DFT results

According to r2SCAN meta-GGA, Zn<sub>4</sub>Cu<sub>4</sub>Hf (I4/mmm, No. 139) has a density of states at the Fermi level with spin-orbit coupling of 0.31 per eV per atom and an E<sub>coh</sub> with spin-orbit coupling of 3.13 eV per atom. At the r²SCAN+rVV10 shifted to the HSE06 gap level, C<sub>10</sub>H<sub>10</sub>Br<sub>2</sub>CdN<sub>2</sub> (Pnnm, No. 58) shows a direct optical absorption onset E<sub>onset</sub> at 1 μm⁻¹ of 4.43 eV, a theoretical optical absorption onset relative to E<sub>g</sub> of 0.45 eV, a direct optical absorption onset E<sub>onset</sub> at 10 μm⁻¹ of 5.20 eV, an optical absorption coefficient for vertical transitions at a wavelength of 589 nm of 0.00 per μm and a limiting efficiency of a 0.5-micrometre-thick solar cell based on the direct absorption spectrum of 0.0 %. At the r²SCAN+rVV10 level, Rb<sub>2</sub>CsI<sub>2</sub>Br (I4/mmm, No. 139) shows an electron effective mass of 0.36 m0. At the r²SCAN+SOC level, Ca<sub>4</sub>LiB<sub>3</sub>N<sub>6</sub> (Im-3m, No. 229) shows a valence-band spin-orbit splitting Δ<sub>SO</sub> of 0.013 eV, a valence-band spin splitting of 0.00 meV, a spin-splitting coefficient α<sub>VB</sub> of 0.00 eV Å, a conduction-band spin splitting Δ<sub>c</sub> of 0.00 meV and a spin-splitting coefficient α for conduction electrons of 0.00 eV Å.